When C$_{12}$H$_{4}$F$_{4}$Cl$_{2}$O$_{2}$ [P$\bar{1}$] is calculated with GAM (remark: doubtful), the electron effective mass is 3.32 electron masses.
When dry ice (CO$_{2}$) (at 1.5 GPa) is calculated with r2SCAN+D3(BJ), the electron effective mass is 0.72 electron masses.
When Sc$_{4}$SnSb$_{2}$Se [I$\bar{4}$2m] is calculated with HSE06 hybrid DFT (remark: doubtful), the electron effective mass is 1.39 electron masses.
When Be$_{2}$Si$_{2}$P$_{3}$As [C2] is calculated with HSE06 hybrid DFT, the electron effective mass is 0.32 electron masses.
When LiP$_{3}$O$_{8}$ [C2/m] is calculated with DFT-LDA (remark: doubtful), the electron effective mass is 1.30 electron masses.
When CuAg$_{2}$PCl$_{6}$ [R3] is calculated with rev-vdW-DF2, the electron effective mass is 0.73 electron masses.
When Cd$_{7}$STe$_{6}$ [R3m] is calculated with DFT (PBEsol), the electron effective mass is 0.06 electron masses.
We ran r2SCAN meta-GGA on Cd3Zn4SSe6 [Cm] and found that its electron effective mass is 0.12 electron masses.
We ran SCAN on a sheet of Sb4S3Se3 (+2% biaxial strain in its plane) and found that its electron effective mass is 0.20 electron masses.
When C9H5N [P-1] (+1.5% biaxial strain in the (001) plane) is calculated with rVV10, the electron effective mass is 1.98 electron masses.
We ran SOGGA11 on C$_{8}$H$_{14}$O$_{4}$ [P1] (at 1 GPa) (remark: doubtful) and found that its electron effective mass is 7.74 electron masses.
When Al$_{2}$Ge$_{2}$O$_{7}$ [C2/c] is calculated with r2SCAN meta-GGA, the electron effective mass is 0.40 electron masses.